{"formula": "ScFeCo2Sb2", "sg": "Pmn21", "case": "Cu substituting for Co (next to 1 Fe, 4 Sb and 3 Sc), 1 in 8", "xc": "r2SCAN", "lattice parameter a [angstrom]": 4.208, "cell length b [angstrom]": 8.347, "c-axis length [angstrom]": 5.958, "doped-site bond distance d_avg, averaged over the 8 nearest neighbours [angstrom]": 2.638, "change in cell volume per atom [%]": 1.040}
{"formula": "SrLa3Pd4As4", "sg": "C2/m", "xc": "vdW-DF", "remark": "doubtful: it includes the strain energy of another functional's geometry", "enthalpy of formation [eV atom⁻¹]": -1.17}
{"formula": "SnClBr", "sg": "Pnma, #62", "case": "neutral vacant Br site, supercell size: 24 atoms", "xc": "HSE06", "computed maximum gap around the Fermi energy [eV]": 1.769, "computed electronic gap between occupied and empty levels [eV]": 0.964, "M_tot per cell [Bohr magnetons]": 1, "maximum local spin moment [Bohr magnetons]": 0.142}
{"formula": "α-MoB2", "sg": "P6/mmm", "case": "(11-20) surface, 6.0 Å film", "xc": "r2SCAN+rVV10", "average DOS within approximately ±0.2 eV of the Fermi level [states/eV per atom]": 0.511}